First-principles data

- ZnMn(CO3)2 (space group R-3), at 600 K: r2SCAN+U median mean free path (MFP) of heat-conducting phonons 6.0 nm, median vg of heat-carrying phonons 3.2 km s⁻¹, thermal-conductivity-weighted median phonon lifetime 1.8 ps
- SrCaMgP2 (space group Cmc2_1, no. 36): r2SCAN+rVV10 square root of the per-axis mean-square displacement (MSD) of Sr at 298 K 0.107 Å, square root of the per-axis mean-square displacement (MSD) of Ca at 298 K 0.096 Å, square root of the per-axis mean-square displacement (MSD) of Mg at 298 K 0.096 Å, square root of the per-axis mean-square displacement (MSD) of P at 298 K 0.092 Å